First-principles data

SiCl2CH3/ScSi(010) (Sc/Si-terminated, axis convention c < a < b) was studied in rev-vdW-DF2 (remark: the program warned about an electronic state; some starts fell apart, so it may be short-lived), where its shortest bond from adsorbate Si to surface Sc equals 2.77 Å, its shortest bond from adsorbate Cl to surface Sc equals 2.65 Å, its C-H bond length within the adsorbate equals 1.10 Å, its C-Si bond length within the adsorbate equals 1.90 Å and its longest Si-Cl bond length within the adsorbate equals 2.31 Å.